Simulation summary

At the r2SCAN-D4//ωB97X-D3(BJ) level, the gas-phase reaction Hf(MeCp)2(CH3)2 + cyclo[OSiH2OSiH2] → Hf(OSiH2OSiH2(cyclo[C(CH3)CHCHCHCH]))(MeCp)(CH3)2 (second reactant: a molecular model of a siloxane ring of two Si; surface modeled: silica) (remark: not checked against measurements) shows a reaction enthalpy at 298 K of -59.3 kJ/mol.
At the ωB97M-V//ωB97X-D3(BJ) level, the gas-phase ligand exchange NbBr5 + SiH(CH3)3 → NbHBr4 + SiBr(CH3)3 (remark: not checked against measurements) shows a reaction enthalpy at 298 K of -26.4 kJ/mol, a Gibbs energy of reaction at 100 °C and 1 bar of -31.0 kJ/mol, a Gibbs energy of reaction at 200 °C and 1 bar of -32.4 kJ/mol, a Gibbs energy of reaction at 300 °C and 1 bar of -33.8 kJ/mol and a Gibbs energy of reaction at 400 °C and 1 bar of -35.3 kJ/mol.
At the r2SCAN-D4//PBE0-D3(BJ) level, the gas-phase reaction CH2CCHNCH2 → CH2CCH + CH2N (remark: not checked against measurements) shows a reaction enthalpy at 298 K of 247.1 kJ/mol.
According to PBE0-D3(BJ)//ωB97X-D3(BJ), the gas-phase conversion of MoBr4 to Mo(HCOO)Br3 via protonolysis by HCOOH with release of HBr (remark: the same calculation in ωB97M-V missed its lab check on transition metals' reaction enthalpies) has a reaction enthalpy at 298 K of 31.5 kJ/mol.
According to PBE0-D3(BJ)//ωB97X-D3(BJ), the gas-phase protolysis Nb((CH3)3CN)(N(CH3)2)3 + (CH3)2NNH2 → Nb(CH3N(CH3)NH)((CH3)3CN)(N(CH3)2)2 + HN(CH3)2 (remark: the same calculation in ωB97M-V missed its lab check on transition metals' reaction enthalpies) has a reaction enthalpy at 298 K of -31.2 kJ/mol.
According to ωB97M-V//ωB97X-D3(BJ), the gas-phase abstraction Cu(P(CH3)3)(acac) + CH3 → Cu(CH3C(O)CHC(CH2)O)(P(CH3)3) + CH4 (acac: acetylacetonate) (remark: this method missed its lab check on transition metals' reaction enthalpies) has a reaction enthalpy at 298 K of -42.5 kJ/mol, a Gibbs energy of reaction at 100 °C and 1 bar of -40.1 kJ/mol, a Gibbs energy of reaction at 200 °C and 1 bar of -39.5 kJ/mol, a Gibbs energy of reaction at 300 °C and 1 bar of -38.9 kJ/mol and a Gibbs energy of reaction at 400 °C and 1 bar of -38.3 kJ/mol.
At the PW6B95-D3(BJ)//ωB97X-D3(BJ) level, the gas-phase abstraction Rh(EtCp)(cod) + OH → Rh(cyclo[CH2CH2CHCHCH2CHCHCH])(EtCp) + H2O (cod: 1,5-cyclooctadiene) (remark: the same calculation in ωB97M-V missed its lab check on transition metals' reaction enthalpies) shows a reaction enthalpy at 298 K of -128.5 kJ/mol.
According to ωB97M-V//ωB97X-D3(BJ), the gas-phase addition MoOCl3 + HI → Mo(OH)Cl3I (remark: not checked against measurements) has a reaction enthalpy at 298 K of 8.9 kJ/mol, a Gibbs energy of reaction at 100 °C and 1 bar of 65.1 kJ/mol, a Gibbs energy of reaction at 200 °C and 1 bar of 80.1 kJ/mol, a Gibbs energy of reaction at 300 °C and 1 bar of 95.0 kJ/mol and a Gibbs energy of reaction at 400 °C and 1 bar of 109.7 kJ/mol.
At the r2SCAN-D4//ωB97X-D3(BJ) level, the gas-phase oxidative addition MoHCp(CO)2 + CH3OH → MoH2(CH3O)Cp(CO)2 (remark: the same calculation in ωB97M-V missed its lab check on transition metals' reaction enthalpies; a species has a lower, rearranged form) shows a reaction enthalpy at 298 K of -59.5 kJ/mol.
According to ωB97M-V//ωB97X-D3(BJ), the gas-phase conversion of Si(OCH3)4 to Si(NHNH2)(OCH3)3 via protonolysis by N2H4 with release of CH3OH has a reaction enthalpy at 298 K of 49.5 kJ/mol, a Gibbs energy of reaction at 100 °C and 1 bar of 43.9 kJ/mol, a Gibbs energy of reaction at 200 °C and 1 bar of 41.9 kJ/mol, a Gibbs energy of reaction at 300 °C and 1 bar of 39.9 kJ/mol and a Gibbs energy of reaction at 400 °C and 1 bar of 37.7 kJ/mol.
According to CCSD(T)//ωB97X-D3(BJ), the gas-phase conversion of Hf(CH3O)3(OH) to Hf(CH3O)2(OH)2 via protonolysis by H2O with release of CH3OH (remark: the same calculation in ωB97M-V missed its lab check on transition metals' reaction enthalpies) has a reaction enthalpy at 298 K of 10.7 kJ/mol.
At the CCSD(T)//ωB97X-D3(BJ) level, the gas-phase conversion of Pt(CH3)F(CO)2 to PtF2(CO)2 via protonolysis by HF with release of CH4 (remark: the same calculation in ωB97M-V missed its lab check on transition metals' reaction enthalpies) shows a reaction enthalpy at 298 K of 10.4 kJ/mol.
At the ωB97M-V//ωB97X-D3(BJ) level, the gas-phase conversion of SiCl(CH3)3 to SiCl(CH3)2(SCH3) via protonolysis by CH3SH with release of CH4 shows a reaction enthalpy at 298 K of -58.6 kJ/mol, a Gibbs energy of reaction at 100 °C and 1 bar of -52.9 kJ/mol, a Gibbs energy of reaction at 200 °C and 1 bar of -50.9 kJ/mol, a Gibbs energy of reaction at 300 °C and 1 bar of -48.6 kJ/mol and a Gibbs energy of reaction at 400 °C and 1 bar of -46.3 kJ/mol.
According to PBE0-D3(BJ)//ωB97X-D3(BJ), the gas-phase ligand exchange MnCp2 + AlCl3 → MnCpCl + AlCpCl2 (remark: not checked against measurements; a ground state's spin is unsure) has a reaction enthalpy at 298 K of -9.4 kJ/mol.
According to r2SCAN-D4//ωB97X-D3(BJ), the protolytic ligand substitution of NbCl5(g) with CH3C(O)OH(g) that produces Nb(CH3C(O)O)Cl4(g) and releases HCl(g) (remark: the same calculation in ωB97M-V missed its lab check on transition metals' reaction enthalpies) has a reaction enthalpy at 298 K of -30.4 kJ/mol.
According to PBE0-D3(BJ)//ωB97X-D3(BJ), the gas-phase ligand-exchange reaction MoHCl3 + BH3 → MoH2Cl2 + BH2Cl (remark: not checked against measurements) has a reaction enthalpy at 298 K of 41.2 kJ/mol.
At the ωB97M-V//ωB97X-D3(BJ) level, the bimolecular gas-phase insertion step GeH2 + TaI5 → Ta(GeH2I)I4 (remark: this method missed its lab check on transition metals' reaction enthalpies; the bond is only partly broken in the product) shows a reaction enthalpy at 298 K of -181.8 kJ/mol, a Gibbs energy of reaction at 100 °C and 1 bar of -120.4 kJ/mol, a Gibbs energy of reaction at 200 °C and 1 bar of -103.6 kJ/mol, a Gibbs energy of reaction at 300 °C and 1 bar of -87.0 kJ/mol and a Gibbs energy of reaction at 400 °C and 1 bar of -70.4 kJ/mol.
At the ωB97M-V//ωB97X-D3(BJ) level, the gas-phase ligand exchange Cu(acac)2 + AlI3 → Cu(acac)I + Al(acac)I2 (acac: acetylacetonate) (remark: not checked against measurements) shows a reaction enthalpy at 298 K of -144.5 kJ/mol, a Gibbs energy of reaction at 100 °C and 1 bar of -148.1 kJ/mol, a Gibbs energy of reaction at 200 °C and 1 bar of -149.1 kJ/mol, a Gibbs energy of reaction at 300 °C and 1 bar of -149.9 kJ/mol and a Gibbs energy of reaction at 400 °C and 1 bar of -150.8 kJ/mol.
According to PBE0-D3(BJ)//ωB97X-D3(BJ), the gas-phase protolysis Pt(MeCp)(CH3)2I + HI → Pt(MeCp)(CH3)I2 + CH4 (remark: the same calculation in ωB97M-V missed its lab check on transition metals' reaction enthalpies) has a reaction enthalpy at 298 K of -106.7 kJ/mol.
According to PBE0-D3(BJ)//ωB97X-D3(BJ), gas-phase WO2Cl2 + HN(CH3)2 ⟶ WO2(N(CH3)2)Cl + HCl (remark: the same calculation in ωB97M-V missed its lab check on transition metals' reaction enthalpies) has a reaction enthalpy at 298 K of 8.0 kJ/mol.
According to PW6B95-D3(BJ)//ωB97X-D3(BJ), the gas-phase ligand-exchange reaction SiHBr3 + SiH4 → SiH2Br2 + SiH3Br (remark: not checked against measurements) has a reaction enthalpy at 298 K of 2.8 kJ/mol.
According to ωB97M-V//ωB97X-D3(BJ), the gas-phase ligand exchange ZrCl4 + In(CH3)3 → Zr(CH3)Cl3 + In(CH3)2Cl (remark: not checked against measurements) has a reaction enthalpy at 298 K of 21.4 kJ/mol, a Gibbs energy of reaction at 100 °C and 1 bar of 17.8 kJ/mol, a Gibbs energy of reaction at 200 °C and 1 bar of 16.4 kJ/mol, a Gibbs energy of reaction at 300 °C and 1 bar of 14.9 kJ/mol and a Gibbs energy of reaction at 400 °C and 1 bar of 13.4 kJ/mol.
According to PW6B95-D3(BJ)//ωB97X-D3(BJ), the gas-phase conversion of TaBr4Cl to TaBr3Cl2 via protonolysis by HCl with release of HBr (remark: the same calculation in ωB97M-V missed its lab check on transition metals' reaction enthalpies) has a reaction enthalpy at 298 K of -1.8 kJ/mol.
According to PBE0-D3(BJ)//ωB97X-D3(BJ), the gas-phase oxidative addition of SiH2Cl2 to RuH2(PF3)3 to form RuH3(SiHCl2)(PF3)3 (remark: the same calculation in ωB97M-V missed its lab check on transition metals' reaction enthalpies) has a reaction enthalpy at 298 K of -142.4 kJ/mol.
At the PBE0-D3(BJ)//ωB97X-D3(BJ) level, the gas-phase oxidative addition of Si2H6 to RhCl3 to form Rh(SiH3)2Cl3 (remark: the same calculation in ωB97M-V missed its lab check on transition metals' reaction enthalpies; a ground state's spin is unsure; a species has a lower, rearranged form; an atom bridges the metal and another atom in the product; a species is a high-lying triplet, not what would really form) shows a reaction enthalpy at 298 K of -120.6 kJ/mol.
At the PW6B95-D3(BJ)//ωB97X-D3(BJ) level, the gas-phase abstraction reaction of WO2Cl2 with SiCl3 to give WO2Cl and SiCl4 (remark: the same calculation in ωB97M-V missed its lab check on transition metals' reaction enthalpies; strong spin-orbit coupling is left out) shows a reaction enthalpy at 298 K of -4.6 kJ/mol.
At the PW6B95-D3(BJ)//ωB97X-D3(BJ) level, the gas-phase oxygen transfer CuI + N2O → CuOI + N2 (remark: the same calculation in ωB97M-V missed its lab check on transition metals' reaction enthalpies) shows a reaction enthalpy at 298 K of -0.2 kJ/mol.
According to ωB97M-V//ωB97X-D3(BJ), the gas-phase conversion of RhCl3 to RhBrCl2 via protonolysis by HBr with release of HCl (remark: this method missed its lab check on transition metals' reaction enthalpies; a ground state's spin is unsure) has a reaction enthalpy at 298 K of -24.0 kJ/mol, a Gibbs energy of reaction at 100 °C and 1 bar of -26.3 kJ/mol, a Gibbs energy of reaction at 200 °C and 1 bar of -26.9 kJ/mol, a Gibbs energy of reaction at 300 °C and 1 bar of -27.4 kJ/mol and a Gibbs energy of reaction at 400 °C and 1 bar of -27.9 kJ/mol.
According to PW6B95-D3(BJ)//ωB97X-D3(BJ), the gas-phase protolysis Nb(NH2)2Cl3 + NH3 → Nb(NH2)3Cl2 + HCl (remark: the same calculation in ωB97M-V missed its lab check on transition metals' reaction enthalpies) has a reaction enthalpy at 298 K of 65.3 kJ/mol.
At the PW6B95-D3(BJ)//ωB97X-D3(BJ) level, the gas-phase abstraction Ir(acac)3 + H → Ir(CH3C(O)CHC(CH2)O)(acac)2 + H2 (acac: acetylacetonate) (remark: the same calculation in ωB97M-V missed its lab check on transition metals' reaction enthalpies) shows a reaction enthalpy at 298 K of -45.0 kJ/mol.
According to PBE0-D3(BJ)//ωB97X-D3(BJ), the gas-phase ligand-exchange reaction CuCl + Ga(CH3)3 → Cu(CH3) + Ga(CH3)2Cl (remark: not checked against measurements) has a reaction enthalpy at 298 K of -10.9 kJ/mol.
According to PBE0-D3(BJ)//ωB97X-D3(BJ), the gas-phase abstraction Rh(EtCp)(CO)2 + F → Rh(cyclo[C(CHCH3)CHCHCHCH])(CO)2 + HF (remark: the same calculation in ωB97M-V missed its lab check on transition metals' reaction enthalpies) has a reaction enthalpy at 298 K of -198.7 kJ/mol.